First-principles data

formula	space group	system	functional	result
IrO$_6$Sn$_2$	P4$_2$/mnm, no. 136	temperature: 300	Boltzmann equation in r2SCAN	mean width of the phonons, as a share of their frequency, at 300 K by the Boltzmann equation in r2SCAN 0.68 %; share of the lattice thermal conductivity that is tunnelling between modes at 300 K by the Boltzmann equation in r2SCAN 0.91 %
CeCmO4	I41/amd	temperature: 300	Boltzmann equation in r2SCAN	mean width of the phonons, as a share of their frequency, at 300 K by the Boltzmann equation in r2SCAN 2.27 %; share of the lattice thermal conductivity that is tunnelling between modes at 300 K by the Boltzmann equation in r2SCAN 9.21 %
MoSi$_2$ (molybdenum disilicide)	P6$_2$22, no. 180	temperature: 300	Boltzmann equation in r2SCAN	mean width of the phonons, as a share of their frequency, at 300 K by the Boltzmann equation in r2SCAN 0.33 %; share of the lattice thermal conductivity that is tunnelling between modes at 300 K by the Boltzmann equation in r2SCAN 3.40 %
LaP (lanthanum phosphide)	P6$_3$/mmc, no. 194	temperature: 300	Boltzmann equation in r2SCAN	mean width of the phonons, as a share of their frequency, at 300 K by the Boltzmann equation in r2SCAN 1.70 %; share of the lattice thermal conductivity that is tunnelling between modes at 300 K by the Boltzmann equation in r2SCAN 5.00 %
Ag$_2$AuLiP$_4$Si$_2$	C2, no. 5	temperature: 300	Boltzmann equation in r2SCAN	mean width of the phonons, as a share of their frequency, at 300 K by the Boltzmann equation in r2SCAN 12.20 %
Cs$_2$GeHgTe$_4$	Fddd, no. 70	temperature: 300	Boltzmann equation in r2SCAN+rVV10	mean width of the phonons, as a share of their frequency, at 300 K by the Boltzmann equation in r2SCAN 8.20 %
CsZnAuTe2	Cmme	temperature: 300	Boltzmann equation in r2SCAN	mean width of the phonons, as a share of their frequency, at 300 K by the Boltzmann equation in r2SCAN 9.97 %
Gd$_3$NO$_3$	R3m, no. 160	temperature: 300	Boltzmann equation in r2SCAN	mean width of the phonons, as a share of their frequency, at 300 K by the Boltzmann equation in r2SCAN 2.71 %; share of the lattice thermal conductivity that is tunnelling between modes at 300 K by the Boltzmann equation in r2SCAN 6.26 %
CuGaHg$_2$Te$_4$	I-42m, no. 121	temperature: 300	Boltzmann equation in r2SCAN	mean width of the phonons, as a share of their frequency, at 300 K by the Boltzmann equation in r2SCAN 4.00 %; share of the lattice thermal conductivity that is tunnelling between modes at 300 K by the Boltzmann equation in r2SCAN 5.00 %
Mg$_2$O$_3$V	I4/mmm, no. 139	temperature: 300	Boltzmann equation in r2SCAN	mean width of the phonons, as a share of their frequency, at 300 K by the Boltzmann equation in r2SCAN 0.80 %; share of the lattice thermal conductivity that is tunnelling between modes at 300 K by the Boltzmann equation in r2SCAN 1.22 %
CdZnAsI	Pna21	temperature: 300	Boltzmann equation in r2SCAN+rVV10	mean width of the phonons, as a share of their frequency, at 300 K by the Boltzmann equation in r2SCAN 8.70 %
GeK$_3$LiO$_4$	Pbca, no. 61	temperature: 300	Boltzmann equation in r2SCAN	mean width of the phonons, as a share of their frequency, at 300 K by the Boltzmann equation in r2SCAN 10.40 %